Calculated properties

W5RuPt4 (P4/mmm) was studied in r²SCAN, where its Drude plasma frequency equals 5.34 eV, its root-mean-square Fermi velocity equals 5.41 ×10⁵ m/s, its resistivity–mean free path product (ρλ) equals 11.0 ×10⁻¹⁶ Ω m², its minimum plasma energy ħω_p equals 2.98 eV, its largest principal value of ωp equals 6.19 eV and its resistivity–mean free path product along the best axis equals 8.01 ×10⁻¹⁶ Ω m². Within r²SCAN, SrNiZn (C2/m) is found to have a Drude plasma frequency of 4.01 eV, a root-mean-square Fermi velocity of 4.75 ×10⁵ m/s, a resistivity–mean free path product (ρλ) of 15.4 ×10⁻¹⁶ Ω m², a minimum plasma energy ħω_p of 2.85 eV, a largest principal value of ωp of 4.70 eV and a resistivity–mean free path product along the best axis of 12.0 ×10⁻¹⁶ Ω m². Cr3FeP4 (Pm) was studied in r²SCAN, where its Drude plasma frequency equals 1.86 eV, its root-mean-square Fermi velocity equals 2.14 ×10⁵ m/s, its resistivity–mean free path product (ρλ) equals 36.0 ×10⁻¹⁶ Ω m², its minimum plasma energy ħω_p equals 1.59 eV, its largest principal value of ωp equals 2.21 eV and its resistivity–mean free path product along the best axis equals 27.2 ×10⁻¹⁶ Ω m². Within r²SCAN, Hf2FeCu (Fm-3m) is found to have a Drude plasma frequency of 4.30 eV, a root-mean-square Fermi velocity of 4.14 ×10⁵ m/s, a resistivity–mean free path product (ρλ) of 11.8 ×10⁻¹⁶ Ω m² and a current spin polarisation P of 36 %. SmRu2 (P6_3/mmc) was studied in r²SCAN, where its Drude plasma frequency equals 3.58 eV, its root-mean-square Fermi velocity equals 2.92 ×10⁵ m/s, its resistivity–mean free path product (ρλ) equals 12.6 ×10⁻¹⁶ Ω m², its minimum plasma energy ħω_p equals 3.53 eV, its largest principal value of ωp equals 3.68 eV and its resistivity–mean free path product along the best axis equals 11.5 ×10⁻¹⁶ Ω m². Mg3Rh2Cd3 (P-62m) was studied in r²SCAN, where its Drude plasma frequency equals 5.35 eV, its root-mean-square Fermi velocity equals 7.19 ×10⁵ m/s, its resistivity–mean free path product (ρλ) equals 13.6 ×10⁻¹⁶ Ω m², its minimum plasma energy ħω_p equals 4.24 eV, its largest principal value of ωp equals 5.83 eV and its resistivity–mean free path product along the best axis equals 12.1 ×10⁻¹⁶ Ω m². Cu5Si (Amm2) was studied in r²SCAN, where its Drude plasma frequency equals 6.53 eV, its root-mean-square Fermi velocity equals 8.70 ×10⁵ m/s, its resistivity–mean free path product (ρλ) equals 10.6 ×10⁻¹⁶ Ω m², its minimum plasma energy ħω_p equals 6.13 eV, its largest principal value of ωp equals 7.19 eV and its resistivity–mean free path product along the best axis equals 9.02 ×10⁻¹⁶ Ω m². Nb2SiC (P6_3/mmc) was studied in r²SCAN, where its Drude plasma frequency equals 4.45 eV, its root-mean-square Fermi velocity equals 5.94 ×10⁵ m/s, its resistivity–mean free path product (ρλ) equals 15.6 ×10⁻¹⁶ Ω m², its minimum plasma energy ħω_p equals 3.84 eV, its largest principal value of ωp equals 5.46 eV and its resistivity–mean free path product along the best axis equals 10.7 ×10⁻¹⁶ Ω m². Within r²SCAN, LaFeN3 (P-1) is found to have a Drude plasma frequency of 0.32 eV, a root-mean-square Fermi velocity of 1.07 ×10⁵ m/s, a resistivity–mean free path product (ρλ) of 559 ×10⁻¹⁶ Ω m², a minimum plasma energy ħω_p of 0.24 eV, a largest principal value of ωp of 0.44 eV and a resistivity–mean free path product along the best axis of 354 ×10⁻¹⁶ Ω m². Nb2BN (Cmcm) was studied in r²SCAN, where its Drude plasma frequency equals 4.67 eV, its root-mean-square Fermi velocity equals 5.84 ×10⁵ m/s, its resistivity–mean free path product (ρλ) equals 14.8 ×10⁻¹⁶ Ω m², its minimum plasma energy ħω_p equals 3.06 eV, its largest principal value of ωp equals 5.58 eV and its resistivity–mean free path product along the best axis equals 11.3 ×10⁻¹⁶ Ω m². Mg3Ir8B6 (Fmmm) was studied in r²SCAN, where its Drude plasma frequency equals 3.10 eV, its root-mean-square Fermi velocity equals 5.46 ×10⁵ m/s, its resistivity–mean free path product (ρλ) equals 28.9 ×10⁻¹⁶ Ω m², its minimum plasma energy ħω_p equals 2.84 eV, its largest principal value of ωp equals 3.46 eV and its resistivity–mean free path product along the best axis equals 23.3 ×10⁻¹⁶ Ω m². CaLaPd6 (P-6m2) was studied in r²SCAN, where its Drude plasma frequency equals 3.65 eV, its root-mean-square Fermi velocity equals 4.97 ×10⁵ m/s, its resistivity–mean free path product (ρλ) equals 20.6 ×10⁻¹⁶ Ω m², its minimum plasma energy ħω_p equals 3.53 eV, its largest principal value of ωp equals 3.88 eV and its resistivity–mean free path product along the best axis equals 16.6 ×10⁻¹⁶ Ω m². Within r²SCAN, V4CAs2 (Pbam) is found to have a Drude plasma frequency of 2.33 eV, a root-mean-square Fermi velocity of 2.21 ×10⁵ m/s, a resistivity–mean free path product (ρλ) of 21.6 ×10⁻¹⁶ Ω m², a minimum plasma energy ħω_p of 1.31 eV, a largest principal value of ωp of 3.15 eV and a resistivity–mean free path product along the best axis of 12.9 ×10⁻¹⁶ Ω m². Within r²SCAN, PaBe13 (Fm-3c) is found to have a Drude plasma frequency of 3.10 eV, a root-mean-square Fermi velocity of 3.43 ×10⁵ m/s and a resistivity–mean free path product (ρλ) of 18.3 ×10⁻¹⁶ Ω m². Sc6PtSn2 (P-62m) was studied in r²SCAN, where its Drude plasma frequency equals 2.73 eV, its root-mean-square Fermi velocity equals 2.98 ×10⁵ m/s, its resistivity–mean free path product (ρλ) equals 21.8 ×10⁻¹⁶ Ω m², its minimum plasma energy ħω_p equals 1.47 eV, its largest principal value of ωp equals 4.24 eV and its resistivity–mean free path product along the best axis equals 9.51 ×10⁻¹⁶ Ω m². DyZn2 (Imma) was studied in r²SCAN, where its Drude plasma frequency equals 4.19 eV, its root-mean-square Fermi velocity equals 4.99 ×10⁵ m/s, its resistivity–mean free path product (ρλ) equals 14.8 ×10⁻¹⁶ Ω m², its minimum plasma energy ħω_p equals 3.79 eV, its largest principal value of ωp equals 4.82 eV and its resistivity–mean free path product along the best axis equals 12.7 ×10⁻¹⁶ Ω m². Y2HfN3 (I4/mmm) was studied in r²SCAN, where its Drude plasma frequency equals 5.38 eV, its root-mean-square Fermi velocity equals 9.21 ×10⁵ m/s, its resistivity–mean free path product (ρλ) equals 15.8 ×10⁻¹⁶ Ω m², its minimum plasma energy ħω_p equals 5.14 eV, its largest principal value of ωp equals 5.51 eV and its resistivity–mean free path product along the best axis equals 15.0 ×10⁻¹⁶ Ω m². Within r²SCAN, LaY3 (P-6m2) is found to have a Drude plasma frequency of 2.62 eV, a root-mean-square Fermi velocity of 2.70 ×10⁵ m/s, a resistivity–mean free path product (ρλ) of 21.1 ×10⁻¹⁶ Ω m², a minimum plasma energy ħω_p of 2.24 eV, a largest principal value of ωp of 2.79 eV and a resistivity–mean free path product along the best axis of 19.4 ×10⁻¹⁶ Ω m². Within r²SCAN, Sr2RhSi3 (Fmmm) is found to have a Drude plasma frequency of 3.49 eV, a root-mean-square Fermi velocity of 4.82 ×10⁵ m/s, a resistivity–mean free path product (ρλ) of 22.1 ×10⁻¹⁶ Ω m², a minimum plasma energy ħω_p of 0.94 eV, a largest principal value of ωp of 4.24 eV and a resistivity–mean free path product along the best axis of 15.3 ×10⁻¹⁶ Ω m². Within r²SCAN, Li3Pd2Sn (Fddd) is found to have a Drude plasma frequency of 4.76 eV, a root-mean-square Fermi velocity of 7.58 ×10⁵ m/s, a resistivity–mean free path product (ρλ) of 17.5 ×10⁻¹⁶ Ω m², a minimum plasma energy ħω_p of 4.01 eV, a largest principal value of ωp of 5.46 eV and a resistivity–mean free path product along the best axis of 15.1 ×10⁻¹⁶ Ω m². La2MgNi4Ga3 (P-4m2) was studied in r²SCAN, where its Drude plasma frequency equals 3.99 eV, its root-mean-square Fermi velocity equals 3.82 ×10⁵ m/s, its resistivity–mean free path product (ρλ) equals 12.5 ×10⁻¹⁶ Ω m², its minimum plasma energy ħω_p equals 3.01 eV, its largest principal value of ωp equals 4.41 eV and its resistivity–mean free path product along the best axis equals 10.0 ×10⁻¹⁶ Ω m². Ni8As2P (Immm) was studied in r²SCAN, where its Drude plasma frequency equals 2.81 eV, its root-mean-square Fermi velocity equals 2.36 ×10⁵ m/s, its resistivity–mean free path product (ρλ) equals 16.6 ×10⁻¹⁶ Ω m², its minimum plasma energy ħω_p equals 2.30 eV, its largest principal value of ωp equals 3.08 eV and its resistivity–mean free path product along the best axis equals 14.4 ×10⁻¹⁶ Ω m². AgZn5 (Amm2) was studied in r²SCAN, where its Drude plasma frequency equals 7.84 eV, its root-mean-square Fermi velocity equals 12.9 ×10⁵ m/s, its resistivity–mean free path product (ρλ) equals 10.9 ×10⁻¹⁶ Ω m², its minimum plasma energy ħω_p equals 7.64 eV, its largest principal value of ωp equals 8.14 eV and its resistivity–mean free path product along the best axis equals 10.1 ×10⁻¹⁶ Ω m². Within r²SCAN, BaRh2B2 (I4/mmm) is found to have a Drude plasma frequency of 3.12 eV, a root-mean-square Fermi velocity of 5.39 ×10⁵ m/s, a resistivity–mean free path product (ρλ) of 28.7 ×10⁻¹⁶ Ω m², a minimum plasma energy ħω_p of 2.39 eV, a largest principal value of ωp of 3.43 eV and a resistivity–mean free path product along the best axis of 24.2 ×10⁻¹⁶ Ω m².